First-principles data

NiBi$_{2}$F$_{8}$ in C2/m, two-dimensional (2D) nanosheet, 1 layer
functional: rVV10
remark: not the ground state
electron affinity: 6.22 eV